## Mg2TeS4 in Fdd2
DFT-HSE06 results
computed electronic band gap: 1.69 eV

## strontium chromium nitride (SrCrN2) in Cmce
DFT-HSE06 results
computed electronic band gap: 1.22 eV

## strontium silver phosphide (SrAg6P2) in P4/mmm
DFT-r2SCAN results
computed electronic band gap: 0.00 eV

## ytterbium tantalum oxide (YbTaO4) in P2/c
DFT-HSE06 results
computed electronic band gap: 4.61 eV

## barium neptunium niobium oxide (BaNpNbO6) in P-31c
DFT-HSE06 results
computed electronic band gap: 2.93 eV

## thallium lead neptunium chloride (TlPbNpCl6) in P-31c
DFT-HSE06 results
computed electronic band gap: 3.68 eV

## calcium niobium oxide (CaNb4O8) in Cm
DFT-HSE06 results
computed electronic band gap: 0.00 eV

## Ba4Ga2Te2S5 in P4/mbm
DFT-HSE06 results
computed electronic band gap: 2.92 eV